Simulation summary

DFT-LDA predicts that Zr4I4Br3Cl (P1) (remark: doubtful: it includes the strain energy of another functional's geometry) has an energy relative to the composition-weighted average of ZrICl and ZrIBr in their Cm forms of 0.339 meV atom⁻¹.
HSE gives a B atom occupying a C lattice site (B_C) in Sc2C3N6 (R-3c) (1 in 12) a calculated largest spacing between adjacent energy levels near the Fermi level of 3.292 eV, a calculated electronic gap between occupied and empty levels of 1.299 eV, a total spin magnetic moment of the cell of 1 Bohr magnetons and a maximum spin magnetic moment on a single atom of 0.256 Bohr magnetons.
r²SCAN gives a neutral O interstitial in Pt5Cu (P4/mmm) (24-atom cell, Pt-rich) an energy of formation of 1.60 eV.
HSE predicts that a neutral vacancy on the La sublattice (V_La) (13-fold site) in La3ZnO (Imma) (30-atom cell) (remark: doubtful: a label or description may not fit the structure that was computed) has an electronic density of states near the Fermi level (within about 0.4 eV) of 0.552 states/eV per atom.